Simulation summary

## Ba₂Zr₆N₉ [P1̄, No. 2]
r²SCAN results
energy of formation: -1.7 eV/atom

## CuCr2O4 [I41/amd]
r²SCAN+U results
shear modulus: 83 GPa
Young's modulus: 218 GPa

## Cs₂Au [R3̄m, No. 166]
r²SCAN+rVV10 results
density: 3.97 g/cm³
cohesive energy: 1.96 eV/atom
states at Fermi level: 0.731 per eV per atom

## distrontium copper trioxide [Immm, No. 71]
r²SCAN+U results
energy of formation: -2.4 eV/atom

## ordered InAs₀.₁₂₅P₀.₈₇₅ [F4̄3m, No. 216]
HSE06 with spin-orbit coupling results
narrowing of HSE06's band gap by spin-orbit coupling: 0.05 eV

## NaHgZn2InTe5 [P212121]
r²SCAN+rVV10 results
density: 6.02 g/cm³
cohesive energy: 2.55 eV/atom

## A15 triniobium germanide
r²SCAN results
density: 8.57 g/cm³
energy above competing phases: 50 meV/atom
cohesive energy: 6.11 eV/atom
states at Fermi level: 1.33 per eV per atom
lab value: density 8.47 g/cm³ (β-W type, X-ray density)

## TaNCl [R-3m]
r²SCAN+rVV10 results
volume: 16 Å³/atom

## (2 1 1)-oriented dinickel boride surface [I4/mcm, No. 140]
r²SCAN results
remark: on (211), next to Ni
barrier to splitting gaseous CH4 in r2SCAN: 0.62 eV
barrier to splitting adsorbed CH4 in r2SCAN: 0.76 eV
transition-state energy for splitting CH4 in r2SCAN: 0.62 eV
energy of CH4's fragments side by side in r2SCAN: 0.14 eV

## Ti₂BiO [Cmcm, No. 63]
r²SCAN results
calculated band gap: 0.0 eV

## Mo₂Re₃O₂N₈H₅ [Cm, No. 8]
HSE06 results
calculated least direct gap: 2.03 eV

## W₃PoTe₁₂O₄₈ [P1̄, No. 2], temperature: 300, carriers: electrons, doping: 19
r²SCAN results
polar phonon's effective energy: 59 meV
longitudinal modulus, as AMSET was given it: 246 GPa

## AlPaBr₆Cl₂ [C2, No. 5], Se dopant on a Br site (Se_Br)
r²SCAN+rVV10, against HSE06's band edges results
remark: relaxed again to a volume 11% smaller than its try's
defect's donor level, below the conduction-band bottom: 1.94 eV
defect's acceptor level, above the valence-band top: 1.76 eV
defect's deepest level, from the nearer band edge: 1.38 eV
defect's classical barrier to capture: 0.47 eV

## CeSc3In4(BO3)8 [R-3], neutral O vacancy
HSE06 results
change of the net moment by a vacancy: 0.00 μB

## VCr₂B₄ [Immm, No. 71]
r²SCAN results
volume: 8 Å³/atom

## Na₃Al₂(PO₄)₃ [Ia3̄d, No. 230]
r²SCAN results
bulk modulus: 142 GPa

## Mg₈Be₈PbSn₁₅P₃₂ [P1, No. 1]
r²SCANh results
volume: 22 Å³/atom

## RbCrO₂ [P6₃/mmc, No. 194]
r²SCAN results
energy of formation: -2.0 eV/atom

## perovskite SrHfS3 [Pnma]
r²SCAN+rVV10 results
volume: 23 Å³/atom

## Ga₃₇As₃₄ [P3m1, No. 156]
r²SCAN+rVV10 results
energy of formation: -0.4 eV/atom

## Ga₁₃Sb₁₂Se₁₃ [P3, No. 143]
r²SCAN+D4 results
net moment: 0.0 μB/atom

## epsilon-Cu3Sb [Pmmn]
r²SCAN results
shear modulus: 25 GPa
Young's modulus: 70 GPa

## ZnIn₆Al₂GeN₁₀ [P1, No. 1], neutral N vacancy (V_N)
r²SCAN results
change of the net moment by a vacancy: 0.00 μB

## (0 0 1)-oriented Nb₁₁VSi₁₁B surface [Amm2, No. 38]
r²SCAN results
surface energy: 1.7 J/m2

## (0001)-oriented magnesium selenide surface [P6₃/mmc, No. 194]
r²SCAN results
surface energy: 0.2 J/m2

## (101̄1)-oriented zinc(II) sulfide surface [R3m, No. 160]
r²SCAN results
surface energy: 0.9 J/m2

## BaAg₂O₄ [I4₁/a, No. 88]
HSE06 results
calculated band gap: 2.5 eV

## (1 0 1)-oriented YCoGa surface [Pnma, No. 62]
r²SCAN results
work function: 3.1 eV

## RbHf₂Zr₃N₆ [P3̄m1, No. 164]
r²SCAN results
share of the equilibrium shape on its main form of face: 65 %
elongation of the equilibrium shape: 1
sphericity of the equilibrium shape: 0.64
formation energy of a 5 nm particle: -1.620 eV per atom

## Ir₃Sn₂Bi₂ [P3̄m1, No. 164]
r²SCAN results
energy of formation: -0.1 eV/atom

## MgZnSi₂P₄ [I4̄, No. 82]
r²SCAN results
net moment: 0.0 μB/atom

## YCuS₂ [C2/m, No. 12]
r²SCAN+rVV10 results
net moment: 0.0 μB/atom